| Compound | System | Functional | Remark | Removal energy (at the easiest site found, with any ligands taken from the surface) [eV] |
|---|---|---|---|---|
| N adsorbed on clean NiAl(110), coverage 1.1 nm⁻² | removal of one surface atom as Ni(g), simulation cell with a 0.92 nm² cross-section parallel to the surface | RPBE//r2SCAN+rVV10 | not checked against measurements; an upper bound | 4.80 |
| hydroxylated β-Ga₂O₃(010) (5.8 terminal and 5.8 bridging OH/nm²) after adsorption of 4.4 HF/nm² | removal of one surface atom as GaF3(g), simulation cell with a 1.37 nm² cross-section parallel to the surface | rev-vdW-DF2//r2SCAN+rVV10 | not checked against measurements; an upper bound | 5.38 |
| initially bare monoclinic ZrO2(-111), after replacing 3.0 O per nm² by 2 F each | removal of one surface atom as ZrF4(g), 1.33 nm² cell | rev-vdW-DF2//r2SCAN+rVV10 | not checked against measurements; an upper bound | 5.56 |
| clean p(2×2)-reconstructed Si(100) surface with asymmetric (buckled) dimers after uptake of 6.8 HF/nm² | removal of one surface atom as SiF3(g), simulation cell with a 1.18 nm² cross-section parallel to the surface | rev-vdW-DF2//r2SCAN+rVV10 | not checked against measurements; a rebuilt layer, which a real surface needn't reach; an upper bound | 3.17 |
| MgO(100) slab with 11.4 HF per nm² adsorbed on its originally bare surface | removal of one surface atom as H2O(g), simulation cell with a 1.41 nm² cross-section parallel to the surface | RPBE//r2SCAN+rVV10 | not checked against measurements; a rebuilt layer, which a real surface needn't reach; an upper bound | 3.16 |
| Al(100) surface carrying 3.1 adsorbed fluorine atoms per nm², with no termination before adsorption | removal of one surface atom as AlF3(g), simulation cell with a 1.27 nm² cross-section parallel to the surface | r2SCAN+rVV10 | not checked against measurements; a rebuilt layer, which a real surface needn't reach; an upper bound | 2.37 |
| Cu(111) surface carrying 13.7 adsorbed iodine atoms per nm², with no termination before adsorption | removal of one surface atom as Cu(g), simulation cell with a 0.66 nm² cross-section parallel to the surface | r2SCAN+rVV10 | not checked against measurements; a rebuilt layer, which a real surface needn't reach; an upper bound; r2SCAN+rVV10's magnetism here may be an artefact | 4.66 |
| H adsorbed on clean TiN(100), coverage 8.4 nm⁻² | removal of one surface atom as NH3(g), simulation cell with a 0.71 nm² cross-section parallel to the surface | r2SCAN+rVV10 | not checked against measurements; a rebuilt layer, which a real surface needn't reach; an upper bound | 1.49 |
| initially bare RuAl(110), after adsorbing 16.0 F per nm² | removal of one surface atom as Ru(g), 1.00 nm² cell | RPBE//r2SCAN+rVV10 | not checked against measurements; a rebuilt layer, which a real surface needn't reach; an upper bound; r2SCAN+rVV10's magnetism here may be an artefact | 5.87 |
| (10-10) surface of wurtzite ZnO with 3.0 HF per nm² adsorbed on the bare surface | removal of one surface atom as H2O(g), simulation cell with a 1.34 nm² cross-section parallel to the surface | r2SCAN+rVV10 | not checked against measurements; an upper bound | 1.77 |
| AlN(10-10) slab with 4.3 HF per nm² adsorbed on its originally bare surface | removal of one surface atom as NH3(g), simulation cell with a 0.93 nm² cross-section parallel to the surface | HSE06//r2SCAN+rVV10 | not checked against measurements; an upper bound | 6.28 |
| (111) surface of cubic bixbyite In₂O₃, initially clean, following adsorption of 6.8 HCl nm⁻² | removal of one surface atom as H2O(g), simulation cell with a 1.78 nm² cross-section parallel to the surface | rev-vdW-DF2//r2SCAN+rVV10 | not checked against measurements; a rebuilt layer, which a real surface needn't reach; an upper bound | 0.64 |
| (2×1)-reconstructed Si₀.₅Ge₀.₅(100) surface with every dimer atom capped by a single Cl, after adsorbing 13.1 × 10¹⁴ O atoms/cm² | removal of one surface atom as GeO(g), simulation cell with a 1.23 nm² cross-section parallel to the surface | RPBE//r2SCAN+rVV10 | not checked against measurements; a rebuilt layer, which a real surface needn't reach; an upper bound; one random arrangement of the alloy | 3.30 |
| initially clean rutile TiO₂(110) with 3.5 adsorbed HF molecules per nm² | removal of one surface atom as H2O(g), simulation cell with a 1.15 nm² cross-section parallel to the surface | HSE06//r2SCAN+rVV10 | not checked against measurements; a rebuilt layer, which a real surface needn't reach; an upper bound; sensitive to the slab's thickness | 0.91 |
| diamond(100) slab with F surface coverage of 2.0 atoms per square nanometre, built from the bare (2×1) surface with symmetric dimers | removal of one surface atom as CF2(g), simulation cell with a 1.01 nm² cross-section parallel to the surface | rev-vdW-DF2//r2SCAN+rVV10 | not checked against measurements; an upper bound; its electronic state is in doubt; r2SCAN+rVV10's magnetism here may be an artefact | 8.34 |
| reconstructed hydroxylated hexagonal La₂O₃(0001) with OH groups after adsorption of 6.7 HCl/nm² | removal of one surface atom as LaCl3(g), simulation cell with a 1.20 nm² cross-section parallel to the surface | rev-vdW-DF2//r2SCAN+rVV10 | not checked against measurements; a rebuilt layer, which a real surface needn't reach; an upper bound | 4.86 |
| bare HfO₂(001) (monoclinic, rearranged, 5.7 O replaced per nm², 2 F added per O removed) | removal of one surface atom as HfF4(g), simulation cell with a 1.05 nm² cross-section parallel to the surface | RPBE//r2SCAN+rVV10 | not checked against measurements; an upper bound | 2.07 |
| initially clean a-InGaZnO₄ after O → 2 Br exchange at 3.4 O sites per nm² | removal of one surface atom as InBr3(g), simulation cell with a 1.16 nm² cross-section parallel to the surface | HSE06//r2SCAN+rVV10 | not checked against measurements; a rebuilt layer, which a real surface needn't reach; an upper bound; one patch of a glass that a learned potential made | 2.74 |
| rearranged form of amorphous Si3N4 with F and NH, after replacing 5.2 N per nm² by 3 F each | removal of one surface atom as SiF4(g), simulation cell with a 1.16 nm² cross-section parallel to the surface | HSE06//r2SCAN+rVV10 | not checked against measurements; a rebuilt layer, which a real surface needn't reach; an upper bound; one patch of a glass that a learned potential made | -0.09 |
| InP(110) slab with 8.2 HF per nm² adsorbed on its originally bare surface | removal of one surface atom as InF3(g), simulation cell with a 1.47 nm² cross-section parallel to the surface | RPBE//r2SCAN+rVV10 | not checked against measurements; a rebuilt layer, which a real surface needn't reach; an upper bound | 2.22 |
| GaN(0001), with NH2 on three in four of the top Ga atoms and NH3 on the rest, after replacing 2.9 NH2 per nm² by F | removal of one surface atom as GaF3(g), 1.05 nm² cell | rev-vdW-DF2//r2SCAN+rVV10 | not checked against measurements; an upper bound; the polar slab has an unscreened field | 8.22 |
| Cl/O/Ru(0001) coadsorption system (4.0 Cl/nm² added to 1/4 ML of hcp-site O in a 2×2 pattern) | removal of one surface atom as Ru(g), simulation cell with a 1.01 nm² cross-section parallel to the surface | r2SCAN+rVV10 | not checked against measurements; a rebuilt layer, which a real surface needn't reach; an upper bound | 7.75 |
| Mo(100) surface carrying 2.5 adsorbed nitrogen atoms per nm², with no termination before adsorption | removal of one surface atom as Mo(g), simulation cell with a 0.79 nm² cross-section parallel to the surface | r2SCAN+rVV10 | not checked against measurements; an upper bound; r2SCAN+rVV10's magnetism here may be an artefact | 6.50 |
| Pt(110) surface carrying 18.4 adsorbed chlorine atoms per nm², with no termination before adsorption | removal of one surface atom as Pt(g), simulation cell with a 0.87 nm² cross-section parallel to the surface | rev-vdW-DF2//r2SCAN+rVV10 | not checked against measurements; a rebuilt layer, which a real surface needn't reach; an upper bound | 5.94 |
| (0001)-oriented α-phase Al₂O₃ (initially adsorbate-free) with 2 Cl substituted per O removed, at 7.3 O removed per nm² | removal of one surface atom as AlCl3(g), simulation cell with a 1.37 nm² cross-section parallel to the surface | RPBE//r2SCAN+rVV10 | not checked against measurements; a rebuilt layer, which a real surface needn't reach; an upper bound | 0.11 |
| Ag(111) surface carrying 6.9 adsorbed chlorine atoms per nm², with no termination before adsorption | removal of one surface atom as Ag(g), simulation cell with a 0.86 nm² cross-section parallel to the surface | r2SCAN+rVV10 | not checked against measurements; an upper bound | 3.22 |
| monolayer MoS2, after replacing 8.6 S per nm² by F | removal of one surface atom as MoF6(g), 1.40 nm² cell | HSE06//r2SCAN+rVV10 | not checked against measurements; a rebuilt layer, which a real surface needn't reach; an upper bound | 11.71 |
| Ni(111) surface carrying 19.2 adsorbed hydrogen atoms per nm², with no termination before adsorption | removal of one surface atom as Ni(g), simulation cell with a 0.62 nm² cross-section parallel to the surface | r2SCAN+rVV10 | not checked against measurements; an upper bound | 6.28 |
| 4H-SiC(0001), with one H on each top Si atom, after replacing 9.2 H per nm² by F | removal of one surface atom as SiF(g), 0.98 nm² cell | r2SCAN+rVV10 | not checked against measurements; a rebuilt layer, which a real surface needn't reach; an upper bound; on the hexagonally stacked one of this polytype's two terraces | 9.63 |